DFT results

## adsorbate-free Ge(001)-(2×1), reaction GeH3C4H9(g) → GeH2C4H9* + H* (dissociative adsorption) at the two atoms of one dimer (bare Ge and bare Ge), surface supercell of 2.56 nm²
r2SCAN+rVV10 results
remark: not checked against measurements
E$_{ads}$ of the unreacted molecule (negative = bound): -0.75 eV
overall reaction energy, from the separated reactants to the product: -1.97 eV

## α-cristobalite SiO$_{2}$(101) surface with 4.9 single silanol groups/nm², reaction Mg-O-H* + Zr(NMe2)4 → Mg-O-Zr(NMe2)3* + HNMe2 (next cycle's ligand exchange; following O-H* + MgCp2 → O-Mg(C5H5)* + CpH and then O-Mg(C5H5)* + H2O → O-Mg(OH)* + CpH; the grafted Mg is bonded to two O and one OH of the surface), simulation cell of area 1.63 nm²
rev-vdW-DF2//r2SCAN+rVV10 results
remark: not checked against measurements; includes a rearrangement of the surface; the starting surface has a lower form
binding energy of the reactant to the surface (negative if bound): -1.79 eV

## H-terminated Si(111), reaction GeCl4(g) + H* → GeCl3* + HCl(g) (exchange with a surface group; the two bonds swap partners) at a surface Si atom, surface supercell of 1.15 nm²
r2SCAN+rVV10 results
remark: not checked against measurements
E$_{ads}$ of the unreacted molecule (negative = bound): -0.27 eV
reaction energy from separated reactants to separated products: -0.13 eV
E$_{rxn}$ with the gaseous product still adsorbed, relative to the separated reactants: -0.36 eV
desorption energy E$_{des}$ (gaseous product): 0.23 eV